DFT results

r2SCAN+U run on BaHf2Na6O20Ti6 (R-3) finished: bulk modulus = 82 GPa
r2SCAN+U (on a learned potential's structures, which DFT didn't relax again where its forces were small, with any size correction from that potential's own relaxations) run on FeO (C2/c), ion: H, by: interstitial, directions: 3 finished: migration barrier for interstitial H in all three directions = 0.53 eV
a learned potential, on a structure that the potential relaxed and DFT didn't run on C3NTa5 (Cm) finished: volume by a learned potential, on a structure that it relaxed and DFT didn't = 11.83 Å³ per atom, formation energy by a learned potential, on a structure that it relaxed and DFT didn't = -0.809 eV per atom, energy above rivals by a learned potential, on a structure that it relaxed and DFT didn't = 57 meV per atom
r2SCAN run on AgMo2O6 (Pm) finished: volume = 13.8 Å³ per atom
r2SCAN run on CeHf3O8 (P-1), (11-2) surface finished: surface energy = 1.05 J/m²
r2SCAN+rVV10 run on CdH2O4Sn (C2/m) finished: density = 5.57 g/cm³, energy above competing phases = 28 meV/atom, cohesive energy = 4.06 eV/atom
r2SCAN+U run on K9Ni5O19Sn5 (P1), neutral Sn vacancy (V_Sn), Sn-rich finished: defect formation energy = 1.44 eV
r2SCAN run on Ir5MoPt2(0001) slab (R-3m) finished: work function = 5.57 eV
HSE06 run on AgGaP2S6 (P-31c) finished: calculated least direct gap = 2.18 eV
r2SCAN run on Co3Sn7(3 1 0) slab (Im-3m), no spin finished: work function = 4.32 eV
r2SCAN+rVV10 run on InO2Tl (R32) finished: density = 7.92 g/cm³, energy above competing phases = 165 meV/atom, cohesive energy = 3.96 eV/atom
HSE06, as a correction to r2SCAN+rVV10 run on CdHfO8Rb4Y2(0 0 1) slab (Cmce) finished: ionisation energy by HSE06 = 1.66 eV, electron affinity by HSE06 = -2.75 eV
r2SCAN+rVV10 run on Ba3LaLi3O9Sm2 (C222_1) (remark: 4f moments left out) finished: net moment = 0.00 μB per atom
DD-r2SCANH with spin-orbit coupling run on CuO3ScZn (R3m) finished: calculated band gap = 3.52 eV
RPBE run on S4Y3(1 0 0) slab (I4/mmm) finished: adsorption energy of CO by RPBE = -0.47 eV
HSEsol run on Ca7Ag16CdTe16 (P-3m1) finished: calculated band gap = 0.61 eV
r2SCAN run on ErHfN2 (P6_3/mmc) finished: bulk modulus = 227 GPa
r2SCAN run on Au2Hg2InPd9Sb2 (P4mm) finished: shear modulus = 24 GPa, Young's modulus = 68 GPa
r2SCAN run on CdGa35Al3N39 (R3) finished: density = 5.94 g/cm³, energy above competing phases = 40 meV/atom, cohesive energy = 4.49 eV/atom, states at Fermi level = 0.15 per eV per atom
r2SCAN run on Hf6N12Sc5 (P-3m1) finished: energy of formation = -1.98 eV per atom
HSE06+D3 run on O2SSbSc (Pnma) finished: energy of formation = -2.11 eV per atom
HSE06 run on O4TaTl (P2/c) finished: net moment = 0.00 μB per atom
HSE06 run on Al2S6Zn3 (C2) finished: calculated band gap = 3.89 eV
HSE06 run on AuIn15O56Sn16 (R-3m) finished: calculated band gap with spin-orbit coupling = 1.72 eV